First-principles data

RhIr<sub>3</sub>CaSr (#160) by PBEsol+DMFT -> maximum long-time d-shell magnetic moment in the paramagnetic phase 0.086 μ_B, maximum equal-time d-shell moment 1.163 μ_B, quasiparticle mass enhancement 1/Z 1.039
Ni5Ge (C2/m) by PBEsol+DMFT -> maximum long-time d-shell magnetic moment in the paramagnetic phase 0.197 μ_B, maximum equal-time d-shell moment 1.020 μ_B, quasiparticle mass enhancement 1/Z 1.770
VMo<sub>2</sub>Se<sub>2</sub>Te<sub>4</sub> (#156) by PBEsol+DMFT -> maximum long-time d-shell magnetic moment in the paramagnetic phase 0.720 μ_B, maximum equal-time d-shell moment 1.913 μ_B
Cr2AsPS8 (Cm) by PBEsol+DMFT -> maximum long-time d-shell magnetic moment in the paramagnetic phase 3.090 μ_B, maximum equal-time d-shell moment 3.301 μ_B
VNbTi<sub>2</sub>O<sub>8</sub> (#71) by PBEsol+DMFT -> maximum long-time d-shell magnetic moment in the paramagnetic phase 1.908 μ_B, maximum equal-time d-shell moment 2.155 μ_B
SrMnPdAs2 (I-4m2) by PBEsol+DMFT -> maximum long-time d-shell magnetic moment in the paramagnetic phase 3.334 μ_B, maximum equal-time d-shell moment 3.526 μ_B
Y2Ru2O7 (Fd-3m) by PBEsol+DMFT -> maximum long-time d-shell magnetic moment in the paramagnetic phase 1.601 μ_B, maximum equal-time d-shell moment 2.031 μ_B
FeZrHf<sub>5</sub>As<sub>2</sub> (#38) by PBEsol+DMFT -> maximum long-time d-shell magnetic moment in the paramagnetic phase 0.297 μ_B, maximum equal-time d-shell moment 1.755 μ_B, quasiparticle mass enhancement 1/Z 1.095
CaRuPb2O6 (P21/c), neutral Pb vacancy, 40-atom cell by PBEsol+DMFT -> maximum long-time d-shell magnetic moment in the paramagnetic phase 1.152 μ_B, maximum equal-time d-shell moment 1.969 μ_B
SnVO<sub>2</sub> (#166), Bi at the Sn position, 1 in 7 by PBEsol+DMFT -> maximum long-time d-shell magnetic moment in the paramagnetic phase 1.970 μ_B, maximum equal-time d-shell moment 2.179 μ_B
Ni<sub>3</sub>PdCo (#160) by PBEsol+DMFT -> maximum long-time d-shell magnetic moment in the paramagnetic phase 1.295 μ_B, maximum equal-time d-shell moment 1.785 μ_B, quasiparticle mass enhancement 1/Z 2.783
ZnAuNi<sub>2</sub> (#139) by PBEsol+DMFT -> maximum long-time d-shell magnetic moment in the paramagnetic phase 0.183 μ_B, maximum equal-time d-shell moment 0.966 μ_B, quasiparticle mass enhancement 1/Z 1.806
GaMnGe (#139) by PBEsol+DMFT -> maximum long-time d-shell magnetic moment in the paramagnetic phase 1.797 μ_B, maximum equal-time d-shell moment 2.508 μ_B
CoRb<sub>2</sub>I<sub>4</sub> (#11) by PBEsol+DMFT -> maximum long-time d-shell magnetic moment in the paramagnetic phase 2.901 μ_B, maximum equal-time d-shell moment 2.921 μ_B
Co<sub>3</sub>Ir<sub>3</sub>Nb<sub>2</sub> (#38) by PBEsol+DMFT -> maximum long-time d-shell magnetic moment in the paramagnetic phase 0.357 μ_B, maximum equal-time d-shell moment 1.721 μ_B, quasiparticle mass enhancement 1/Z 1.529
nickel, substitutional Ga, 1 in 27 by PBEsol+DMFT -> maximum long-time d-shell magnetic moment in the paramagnetic phase 0.309 μ_B, maximum equal-time d-shell moment 1.044 μ_B